Calculated properties

| formula | symmetry | system | theory | result |
|---|---|---|---|---|
| α-dimagnesium silicate | - | [100] axis strained uniaxially by -0.75% | PET-MAD-S 1.6 (machine-learned potential) | E_strained − E_unstrained 0.316 meV per atom; uniaxial stress (+ tensile, − compressive) -1.313 GPa |
| Y2Fe5Ni5 | Amm2 | +2% biaxial strain in the (001) plane | MACE-MPA-0 (machine-learned potential) | E_strained − E_unstrained 7.835 meV per atom; average in-plane stress (σ_xx + σ_yy)/2 (tensile > 0) 4.239 GPa |